{"formula": "BaSr2Nb3O9", "sg": "P4/mmm", "xc": "PET-OMat-S (machine-learned potential)", "volume [Å³ per atom]": 13.9}
{"formula": "Y2TaNbO8", "sg": "C2", "xc": "GGA-PBEsol", "shortest bond length from Y to its first coordination sphere [Å]": 2.282, "first-shell Y bond distance (max.) [Å]": 2.435}
{"formula": "GaBP2", "sg": "R3m", "case": "-4.5% biaxial (0001) strain at constant perpendicular cell length", "xc": "PET-OMat-S+D3(BJ) (machine-learned potential)", "lowest optical-branch frequency at the BZ center (negative for an imaginary mode) [cm⁻¹]": 117.9}
{"formula": "Ga4PAs2Sb", "sg": "Cm", "xc": "GGA-PBEsol", "crystallographic density D_x [g/cc]": 5.161, "mean NN distance [Å]": 2.424, "length of lattice vector a [Å]": 13.41, "cell length b [Å]": 4.044, "cell length c [Å]": 7.009, "conventional unit-cell parameter β [degrees]": 100.0}
{"formula": "trigonal Te", "sg": "P3221", "case": "[11-20] axis strained uniaxially by +0.8%", "xc": "WC", "strain energy [meV atom⁻¹]": 0.190, "stress along the uniaxial loading direction (positive for tension) [GPa]": 0.202}
{"formula": "Mo3SnS4Se4", "sg": "Pmm2", "case": "-1.5% biaxial strain in the (010) plane", "xc": "PBE+D3(BJ)", "volume [Å³ per atom]": 19.5}
{"formula": "rock-salt LaN", "sg": "Fm-3m", "xc": "LAK", "calculated min. direct gap [eV]": 0.525}
{"formula": "SnGeS2Se2", "case": "free-standing 2D crystal", "xc": "RPBE", "remark": "doubtful", "E_vac − E_CBM [eV]": 5.62}
{"formula": "InGa3S4", "sg": "P3m1", "xc": "PBE+D3(BJ)", "calculated bandgap energy [eV]": 1.21}
{"formula": "NaBiTi2O6", "sg": "C2/m", "xc": "GGA-PBE", "ΔH_f [eV per atom]": -2.43}
{"formula": "AuF", "sg": "Fm-3m", "xc": "GGA-PBEsol", "remark": "doubtful: the cell is unstable against strain in DFT", "elastic tensor component C11 [GPa]": 47.99, "elastic tensor component C12 [GPa]": 119.0, "elastic tensor component C44 [GPa]": -23.00}
{"formula": "Al2AsSb", "sg": "P3m1", "case": "-2% (0001) biaxial strain", "xc": "GGA-PBEsol", "volume [Å³ per atom]": 25.1}